Cs2TaBr6 [P-3m1, trigonal] by WC -> ΔE_f -1.63 eV per atom
In4Sn [P4/nbm, tetragonal] by SG4 -> near-Fermi-level density of states (DOS, window half-width ≈ 0.2 eV) 0.512 states/eV per atom
PuAl2 [Fd-3m, cubic], neutral Al vacancy, Pu-rich limit, 24-atom supercell by PBEsol (remark: doubtful: the cell, or its vacuum, may be too small for this result) -> formation energy 0.57 eV
Mn2As2O7 [C2/m], (110) surface, 15.7 Å film by BLYP+U (remark: not the ground state) -> magnetic moment 0.91 μB/atom